{"compound": "clean TiN(100) vs. a-SiO2 with 4.1 OH/nm²", "system": "initial uptake of (1-ethyl-1,4-cyclohexadiene)(ethylbenzene)ruthenium after the inhibitor acetylacetone (enol) (100 Pa; a layer with a one-molecule gap in each cell wherever it stays), precursor pressure at the surface 10 Pa", "method": "transition-state theory on optB88-vdW//r2SCAN+rVV10 (no better than guessing on published processes)", "remark": "r2SCAN+rVV10 missed its lab check on sticking probabilities; first steps on ideal surfaces, not a film's selectivity; one patch of a glass that a learned potential made; the limits are for a further step that takes 1 s or no time; the reference surface relaxed to a lower form; the slab has a lower form; this approach missed its lab check on selectivity; uptake on SiO2 is rough; uptake on TiN(100) is rough", "lower limit of lg(r_TiN(100)/r_SiO2) at 250 °C": -19.0, "lower limit of lg(r_TiN(100)/r_SiO2) at 350 °C": -16.7, "upper bound of the log10 uptake-rate ratio of TiN(100) to SiO2 at 250 °C": -14.4, "upper bound of the log10 uptake-rate ratio of TiN(100) to SiO2 at 350 °C": -10.9}
{"compound": "gas-phase reaction cyclo[C(CCH2)CHCHCHCH] → cyclo[C(CCH)CHCHCHCH] + H", "method": "r2SCAN+rVV10//PBE0-D3(BJ)", "enthalpy of reaction at 298 K [kJ mol⁻¹]": 335.6}
{"compound": "the reaction Ru(acac)3* → Ru(acac)2* + acac* on Ru/Si-terminated CsCl-type RuSi(110)", "system": "acac: acetylacetonate", "method": "rev-vdW-DF2", "remark": "this method missed its lab check; DFT didn't follow the whole path", "E_TS − E_IS, with the adsorbed reactant as initial state [eV]": 0.45, "energy of the activated complex relative to the reactant in the gas phase [eV]": -0.79}
{"compound": "amorphous phase of HfO2", "system": "reaction Hf-O + NH3 → Hf-NH2 + H-O of one molecule with one Hf-O bond, at a typical 2.04 Å bond making Hf–O–Hf angles of 103° and 140°, target Hf bonded to 6 O, leaving O to 3 Hf", "method": "PBE0-D3(BJ) on r2SCAN+rVV10 geometries", "remark": "barely checked against measurements; a learned potential made the glass; other bonds change too; probably about 0.2 eV too low, to judge by coupled cluster on molecules; the search is unsure in glasses with a metal; includes the molecule's move from another atom, where it may react more easily; the attacked bond doesn't fully break", "activation energy relative to the molecule's lowest-energy state next to the bond [eV]": 2.50}
{"compound": "short-circuited Rh(111)/Hf0.5Zr0.5O2(111)/Rh(111) capacitor with the film in the ferroelectric Pca2_1 phase", "system": "6 cation planes thick, ordered alloy, fcc Rh strained to fit the film, abrupt single-domain model, polarization counted from cubic fluorite, at the interface that the polarization points away from", "method": "r2SCAN+rVV10", "remark": "not checked against measurements", "area-normalised count of contacts from film oxygen to electrode rhodium [per nm²]": 11.0, "shortest contact distance between film O and electrode Rh atoms [Å]": 1.97, "⟨d⟩ of O(film)–Rh(electrode) contacts [Å]": 2.19, "area-normalised count of contacts from film zirconium to electrode rhodium [per nm²]": 17.7, "shortest contact distance between film Zr and electrode Rh atoms [Å]": 2.93, "⟨d⟩ of Zr(film)–Rh(electrode) contacts [Å]": 3.46}
{"compound": "gas-phase ion-pair formation e⁻ + GeMe2(NMe2) → GeMe(NMe2)⁺ + CH3⁻ + e⁻", "method": "B2GP-PLYP-D3(BJ)//ωB97X-D3(BJ)", "remark": "not checked against measurements", "thermochemical onset at 0 K [eV]": 9.24}
{"compound": "ionizing collision of an electron with a free NOI molecule producing NI + O⁺ + 2e", "method": "PBE0-D3(BJ)//ωB97X-D3(BJ)", "remark": "not checked against measurements", "thermochemical onset at 0 K [eV]": 19.25}
{"compound": "α-cristobalite SiO2(101) with 4.9 Q³ silanols/nm²", "system": "surface O atom (bonded to Si, and to Hf of the adsorbate; 0.3 Å below the adsorbate-free surface's top heavy atom) beside the adsorbed product of the step O-H* + HfBr4 → O-HfBr3* + HBr, at a coverage of 0.61/nm²", "method": "r2SCAN on r2SCAN+rVV10 geometries", "remark": "the product may have lower forms", "O Bader charge (ground state) [e]": -1.42, "O Bader charge (core-hole state, incl. hole charge) [e]": -0.82}
{"compound": "an isolated pair of neutral Na and I atoms", "system": "lowest electronic state found, spin-unrestricted", "method": "scalar-relativistic r2SCAN", "number of unpaired electrons (n_α − n_β) at r = 1.8 Å": 0.00, "number of unpaired electrons (n_α − n_β) at r = 2 Å": 0.00, "number of unpaired electrons (n_α − n_β) at r = 2.2 Å": 0.00}
{"compound": "bare Rh(111)", "system": "surface Rh atom (bonded to 9 Rh, and to N of the adsorbate; 0.3 Å above the adsorbate-free surface's top heavy atom; one of 3 alike) beside intact adsorbed ZrCp(NMe2)3, coverage 1.01 per nm²", "method": "r2SCAN on r2SCAN+rVV10 geometries", "Rh Bader charge (ground state) [e]": 0.00, "Rh Bader charge (core-hole state, incl. hole charge) [e]": -0.09}
{"compound": "gas-phase dissociation InMe2(GeH3)⁻ → InMe(GeH3)⁻ + CH3", "method": "ωB97M-V//ωB97X-D3(BJ)", "remark": "not checked against measurements", "ΔE of dissociation at 0 K [eV]": 1.64}
{"compound": "diamond cubic Si", "system": "B-vacancy complex, charge 0, spin 1/2, about Cs symmetry, nucleus: Si with 4 Si at 2.35 to 2.36 Å, 3.81 Å from the atom with the most spin, mean of 2 alike", "method": "r2SCAN on HSE06 geometries", "∫(ρ↑ − ρ↓) dV over the atom's Voronoi cell [electrons]": 0.036}
{"compound": "diamond-cubic Ge", "system": "substitutional Mn, most stable configuration of each charge state", "method": "DD-r2SCAN", "triply degenerate eigenvalue of the elastic dipole tensor (q = -2, E_F = E_v, > 0 for dilatation of the crystal) [eV]": 3.6}
{"compound": "initially clean wurtzite ZnO(10-10) surface after adsorption of 8.9 HF molecules per nm²", "system": "A = 1.34 nm² per surface cell", "method": "r2SCAN+rVV10", "remark": "a rebuilt layer, which a real surface needn't reach", "⟨q_Bader⟩ before modification, lifted surface O bonded to 2 added H [e]": -1.24, "mean Bader charge after the modification, lifted surface O bonded to 2 H of the added atoms [e]": -1.24}
{"compound": "InP", "space_group": "P6_3mc", "system": "I_1 stacking fault on (0001)", "method": "HSE06 on r2SCAN geometries", "remark": "not checked against measurements", "fault energy per unit area [mJ/m²]": -9.7}
{"compound": "ZrSi2", "space_group": "Cmcm", "system": "off-center Cu on the Zr site", "method": "r2SCAN", "ΔV_rel, 216-site supercell [Å3]": -1.5, "separation between the defect atom and its nearest Si neighbour [Å]": 2.24, "off-centre displacement of the Cu defect atom from its site [Å]": 0.83, "QTAIM charge of the Cu defect atom [e]": -0.11}